Hf₂Ga₃ intermetallic in Fdd2, orthorhombic, Cu at infinite dilution / r²SCAN (remark: it replaces Ga; with a chemical potential of -0.39 eV for the replaced atom) / enthalpy of solution from the pure element 0.15 eV
Sr₄Se₃S in P4/mmm, tetragonal, interstitial hydrogen atom, in the growth that favours it most / r²SCAN+rVV10 with HSE06 band edges / midgap formation energy 1.73 eV
PdTeSe4 in C2/m / r²SCAN+rVV10 / formation energy from the elements -0.1 eV atom⁻¹
Ga₇AlAs₈ (gallium aluminum arsenide) in F4̄3m, cubic, silicon incorporated on the gallium sublattice, site 4a at 0 0 0 / r²SCAN with HSE06 band edges (remark: further charges may be stable) / trap level E_t − E_v (+/0) 1.46 eV / donor ionization energy (+/0) 0.01 eV
anatase titanium dioxide, interstitial palladium atom / r²SCAN with HSE06 band edges (remark: further charges may be stable) / trap level E_t − E_v (4+/2+) 1.39 eV / trap depth E_c − E_t (4+/2+) 2.25 eV / trap level E_t − E_v (2+/+) 2.88 eV / trap depth E_c − E_t (2+/+) 0.75 eV / trap level E_t − E_v (+/0) 3.21 eV / donor ionization energy (+/0) 0.42 eV
Zr₆ON₂(001) surface in Pnnm, orthorhombic, terminated by Zr₂O over Zr₂N and, on the other side, terminated by Zr₂N over Zr₂N / r²SCAN / average surface energy 1.94 J/m2 / mean tensile surface stress τ (in-plane average) 1.0 N/m
TiSn₄O₁₀ (titanium tin oxide) in P1̄, triclinic, (012) surface, terminated by 5 O over Ti₂Sn₃, from the bulk band edges / r²SCAN / CBM depth below vacuum 5.4 eV
Ta2FeB2 in P4/mbm, (100) surface, ending in half a plane of Fe over B / r²SCAN / workfunction 4.4 eV
Eu3InO in Pm-3m, dilute N solute on O's site / r²SCAN+rVV10 (remark: with a chemical potential of -6.32 eV for the replaced atom) / enthalpy of solution from the pure element -2.82 eV
NpBr2F in R3m / r²SCAN+rVV10 / formation energy from the elements -2.7 eV atom⁻¹
La₃AgO₆ (lanthanum silver oxide) in P2/m, monoclinic, europium incorporated on the lanthanum sublattice, site 2n at 0.39 0.5 0.23, in equilibrium with the phases into which the crystal would decompose / r²SCAN with HSE06 band edges (remark: further charges may be stable) / midgap formation energy 0.18 eV
Ag3BiS3 in P21/c, Bi vacancy, in the growth that favours it most / r²SCAN with HSE06 band edges (remark: further charges may be stable) / E_form at the VBM (q = +1) 0.38 eV / E_form at the VBM (q = -1) 1.91 eV / E_form at the VBM (q = -3) 4.63 eV
magnesium selenide (MgSe) in R3̄m, rhombohedral / r²SCAN+rVV10 / exfoliation energy per unit area 7.3 meV/Å^2 / exfoliation energy 30 meV/atom / exfoliation energy from a more stable stacking 18.0 meV/Å^2 / ionisation energy I of the free-standing layer 6.58 eV
open-framework Si (Si24) in Cmcm, Si vacancy, site 8f at 0 0.03 0.09 / HSE06 (remark: In silicon so small a cell misses the pairing of the vacancy's bonds, so +1 comes out stable, which it isn't, and in r2SCAN the levels were 0.4 eV off) / acceptor ionization energy (0/-) 0.75 eV / trap depth E_c − E_t (0/-) 0.29 eV
CuSnF₆ (copper tin fluoride) in P1̄, triclinic, (101̄) surface, terminated by a half layer of F over 2 F and CuSn, from the bulk band edges / r²SCAN / ionization potential 8.0 eV
AsTeSe4 in C2/m, (100) surface, ending in 2 Se over AsTe / r²SCAN+rVV10 / surface energy σ 0.2 J/m2